InLa3O6 [Cmc2_1, no. 36], Cl_O, Wyckoff 4a (0, 0.47, 0.73), at the chemical potential limit that most favors the defect; r2SCAN with HSE06 band edges; defect formation energy ΔH_D,q (q = +1, E_F = E_V): -1.38 eV; defect formation energy ΔH_D,q (q = -1, E_F = E_V): 5.40 eV
W2CuLi2O8 [P-1, no. 2], (101) surface plane, Li-terminated, with O and O beneath; r2SCAN; directionally averaged tensile surface stress: 0.3 N/m
columbite-type V2MgO6 [Pbcn, no. 60], Si_V; HSE06; trap level E_t − E_v (2+/1+): 0.88 eV; trap depth E_c − E_t (2+/1+): 2.68 eV; trap level E_t − E_v (1+/0): 1.08 eV; donor ionization energy (1+/0): 2.48 eV; acceptor ionization energy (0/1-): 1.40 eV; trap depth E_c − E_t (0/1-): 2.16 eV
UMn2 [Fd-3m], (111) surface, ending in 3 Mn over U; r2SCAN; WF: 3.8 eV
TaIrSi [Pnma], (210) surface, ending in Si over Ta; r2SCAN; directionally averaged tensile surface stress: 3.6 N/m
Hf5S8 [R-3m, no. 166]; r2SCAN; Hf–S nearest-neighbor distance: 2.53 Å
TiSc2CaO6 [R3, no. 146], Mn_Sc, Wyckoff site 3a, x = 0, y = 0, z = 0.22; HSE06 (remark: further charges may be stable); trap level E_t − E_v (2+/1+): 0.21 eV; trap depth E_c − E_t (2+/1+): 5.00 eV; trap level E_t − E_v (1+/0): 2.41 eV; donor ionization energy (1+/0): 2.80 eV; acceptor ionization energy (0/1-): 3.06 eV; trap depth E_c − E_t (0/1-): 2.15 eV
wurtzite AlN [P6_3mc, no. 186], (C_N + C_N) complex; PBE0 (remark: C_N–C_N(+4) may not be converged); E_bind (> 0 is attractive) for (C_N-C_N)⁴⁺ formed from C_N¹⁺ + C_N³⁺: 3.65 eV
alumotantite (TaAlO4), Va_Al⁰, Al-rich regime; r2SCAN; E_form: 12.2 eV
ScOCl [Pmmn], Ni on Sc's site; HSE06; trap level E_t − E_v (1+/0): 0.79 eV; donor ionization energy (1+/0): 5.20 eV; acceptor ionization energy (0/1-): 1.29 eV; trap depth E_c − E_t (0/1-): 4.71 eV; trap level E_t − E_v (1-/2-): 5.37 eV; trap depth E_c − E_t (1-/2-): 0.63 eV
coesite (SiO2), Si_i; HSE06; trap level E_t − E_v (4+/3+): 1.77 eV; trap depth E_c − E_t (4+/3+): 5.93 eV; trap level E_t − E_v (3+/2+): 1.79 eV; trap depth E_c − E_t (3+/2+): 5.92 eV; trap level E_t − E_v (2+/1+): 3.54 eV; trap depth E_c − E_t (2+/1+): 4.16 eV
monoclinic HfO2, (Ba_Hf + Ca_Hf) complex; r2SCAN (remark: the host may rearrange around Ba_Hf–Ca_Hf(+1); a lower state of Ba_Hf–Ca_Hf(+1) may be missing; the host may rearrange around Ba_Hf–Ca_Hf(0)); trap level E_t − E_v (1+/0): 0.22 eV